| Formula | Symmetry | Case | Theory | Remark | Result | experiment |
|---|---|---|---|---|---|---|
| Ti₄InC₂Sb | P6̄m2, no. 187 | (112̄0) facet, film 8.0 angstroms in thickness | LDA | doubtful: it includes the strain energy of another functional's geometry | surface formation energy 2.2 J/m2 | - |
| B4 MgO | - | (101̄0) facet, film 14.3 angstroms in thickness | HSE06@PBE | - | theoretical direct gap Eg,dir 4.656 eV | bulk MgO (Fm-3m): band gap = 7.8 eV (direct) |
| PdTeSe | P3m1, no. 156 | (112̄0) facet, film 7.8 angstroms in thickness | PBE | doubtful: it includes the strain energy of another functional's geometry | surface formation energy 0.6 J/m2 | - |
| ordered Ge₁.₅Si₁.₅N₄ | Cc, no. 9 | neutral vacant N site (site 4 of 8), calculated in a cell of 28 atoms | PBE0@PBE | - | theoretical maximum bandgap in the neighbourhood of the Fermi energy 1.787 eV; theoretical energy gap between occupied and unoccupied states 1.698 eV; total magnetic moment per cell 1 μB; maximum spin magnetic moment on a single atom 0.129 μB | - |
| Ga₃PAs₂ | P3m1, no. 156 | neutral vacant P site, 24-atom simulation cell, with respect to the elemental phases | PBE+D3 | doubtful: it includes the strain energy of another functional's geometry | ΔEf 2.9 eV | - |
| Y₂ScAlO₆ | P6̄m2, no. 187 | (112̄0) facet, film 7.0 angstroms in thickness | HSE03 | - | ionization potential 5.9 eV | - |
| PdAuSn8 | C2 | Bi substituting for Sn (site 1 of 2), 1 in 24 | PBEsol | - | unit cell dimension a 6.540 Å; unit-cell parameter b 11.51 Å; lattice constant c 6.474 Å; doped-site bond distance d_avg, averaged over the 4 nearest neighbours 3.016 Å; relative variation of the volume per atom 0.629 % | - |
| ordered Mg₀.₅Zn₀.₅O | P3m1, no. 156 | neutral vacant O site (next to 4 Mg), calculated in a cell of 32 atoms | PW91 | - | theoretical maximum bandgap in the neighbourhood of the Fermi energy 0.349 eV; theoretical energy gap between occupied and unoccupied states 0.349 eV | Mg0.5Zn0.5O (alloy): band gap = 4.5 eV (film, metastable solid solution) |